Computed values

formula  space group  case  theory  remark  result  experimental value
YZr5N6  C2/m  neutral H interstitial, 36-atom cell  SG4  -  density of states within about 0.4 eV of the Fermi energy 0.301 states/eV per atom  -
cubic FeRhTaZn  F-43m, #216  (110) surface, film thickness 8.5 Å  vdW-DF  -  net spin moment 0.20 μB/atom  -
orthorhombic BNi  Cmcm, #63  (001) surface, film thickness 7.4 Å  DFT-r2SCAN  -  γ_surf 2.70 J/m^2  -
monoclinic AgAlCu2Ni  Pm, #6  -  EAM (force field)  -  transverse wave speed cT in a polycrystalline solid 2.008 km/s; Debye temperature ΘD from the average sound velocity 280.0 K  -
trigonal PtSc6Sn2  P31m, #157  point defect V_{Sc}⁰ (13-fold site), supercell of 27 atoms  DFT-r2SCAN  -  avg. 1NN radial relaxation around the defect (+ outward, − inward) -0.047 Å; displacement d_max of the most displaced host atom 0.415 Å  -
γ′-GaSe  -  two-dimensional structure, number of layers: 2  HSE06+D3  -  cleavage energy 0.20 J/m^2  -
LaIrCoSi2  I-4m2  Mn substituting for Co, 1 in 5  MS-PBEl  -  density of states within about 0.4 eV of the Fermi energy 0.467 states/eV per atom  -
orthorhombic AsCSc3  Cmcm, #63  point defect As_{i}⁰, 30-site supercell, all Δμ = 0 relative to the elemental phases  DFT-r2SCAN  -  E_f 1.45 eV  -
Sr2TiTaO6  Fm-3m  neutral Sr vacancy, 30-atom cell  DFT-PBEsol  -  density of states within about 0.4 eV of the Fermi energy 0.159 states/eV per atom  -
tetragonal FeNiPd  I4mm, #107  -  EAM (force field)  -  cell volume per atom 12.6 A^3/atom  -
tetragonal CrNNb  P4/nmm, #129  point defect V_{Nb}⁰, 24-site supercell, all Δμ = 0 relative to the elemental phases  r2SCAN+SOC  -  E_f 3.17 eV  -
orthorhombic K2P2Si  Ibam, #72  point defect Al_{Si}, 1-in-6 replacement  DFT-HSE06  doubtful: it includes the strain energy of another functional's geometry  ΔE_sub 0.40 eV  -
cubic ILi  -  (110) surface, film thickness 6.3 Å  DFT-r2SCAN  -  theoretical minimum direct band gap 3.933 eV  bulk ILi (NaCl structure, Fm-3m): band gap 6.1 eV
tetragonal Al2FeRh3  P4/mmm, #123  point defect Ni_{Fe}, 1-in-4 replacement  DFT-r2SCAN  -  lattice constant a 2.968 Å; unit-cell parameter c 8.974 Å; mean distance between the dopant and its 8 nearest neighbours 2.593 Å; lattice volume change on a per-atom basis -0.673 %  -
rhombohedral CoCu2Pt2  R-3m, #166  (10-11) surface, film thickness 4.6 Å  DFT-PBEsol  -  net spin moment 0.54 μB/atom  -
tetragonal Cu2MgY2  P4/mbm, #127  point defect V_{Mg}⁰, supercell of 30 atoms  DFT-r2SCAN  -  density of states within about 0.4 eV of the Fermi energy 0.815 states/eV per atom  -
InGa3Al3As7  R3m  neutral In-on-Ga antisite (site 1 of 3), 42-atom cell  DFT-r2SCAN  -  avg. 1NN radial relaxation around the defect (+ outward, − inward) 0.136 Å; displacement d_max of the most displaced host atom 0.148 Å  -
tetragonal Al5Co3Ni4Ti2  P4mm, #99  point defect Li_{Ni} (site 3 of 4), 25% Li doping  BEEF-vdW  -  density of states within about 0.4 eV of the Fermi energy 0.699 states/eV per atom; spin polarisation near the Fermi level 4.42 %; total spin moment ms of the cell 0.621 μB; largest single-site spin moment (m_max) 0.393 μB  -
BaYMnS4  P21/m  neutral Y-on-Mn antisite, 28-atom cell, from the pure elements  DFT-HSE06  doubtful: it includes the strain energy of another functional's geometry  E_f -2.45 eV  -
trigonal Ca2Hf9MgN3  P-3m1, #164  -  rMS-RPBEl  doubtful: it includes the strain energy of another functional's geometry  enthalpy of mixing ΔH_mix from the Pm-3m end members MgHf3N and CaHf3N 15.95 meV atom⁻¹  -
monoclinic SSiTe  P21/c, #14  -  rev-vdW-DF2  without LO-TO splitting  highest phonon wavenumber at q = 0 (without LO–TO splitting) 541 1/cm  -
PdCd  P4/mmm  neutral Pd vacancy, 32-atom cell  DFT-r2SCAN  -  avg. 1NN radial relaxation around the defect (+ outward, − inward) -0.022 Å; displacement d_max of the most displaced host atom 0.053 Å  -
La2RuCo3  P63/mmc  (10-10) surface, 8.9 Å film  DFT-r2SCAN  doubtful  γ_surf 0.46 J/m^2  -
monoclinic As3Ga5InSb3  Pm, #6  point defect V_{Sb}⁰ (next to 4 Ga), supercell of 24 atoms  DFT-HSE06  -  theoretical E_gap (HOMO-LUMO) 0.000 eV  -
2H-BaNiO3  -  point defect Zn_{Ni}, 1-in-6 replacement  DFT-HSE06  -  lattice constant a 5.656 Å; unit-cell parameter c 4.829 Å; mean distance between the dopant and its 6 nearest neighbours 1.981 Å; lattice volume change on a per-atom basis 1.516 %  -
rhombohedral C5HfMoZr3  R3m, #160  point defect O_{C} (site 3 of 5), 1-in-15 replacement  DFT-HSE06  -  density of states within about 0.4 eV of the Fermi energy 0.185 states/eV per atom  -
AgBGeO4  I-4  (100) surface, 4.9 Å film  optB86b-vdW  doubtful: it includes the strain energy of another functional's geometry  γ_surf 0.61 J/m^2  -
monoclinic Pb5SSe2Te2  C2/m, #12  -  DFT-PBEsol  doubtful: it relaxed to a cell whose proportions differ from the given one's by over 8%  cell volume per atom 29.7 A^3/atom  -
TiSn3S6Se2  P3m1  Sb substituting for Sn (site 3 of 3), 1 in 12  r2SCAN+D3(BJ)  doubtful: the moment doesn't fit the electron count, so bands are partly filled on this k-mesh  total spin moment ms of the cell 0.778 μB; largest single-site spin moment (m_max) 0.105 μB  -
Pd3AuTe8  C2/m  neutral Pd vacancy (site 2 of 2), 36-atom cell  WC  -  density of states within about 0.4 eV of the Fermi energy 0.515 states/eV per atom  -
AgMgRbTe2  -  film with its surfaces parallel to the (100) planes, ~9 Å thick, outermost Te replaced by S  DFT-PBEsol  -  CBM depth below vacuum 2.80 eV  -
triclinic C13Cd11N26Sr2  P-1, #2  near pair  CHGNet 0.3.0+D3(BJ) (machine-learned potential)  -  E(pair) − E(isolated defects) -0.043 eV  -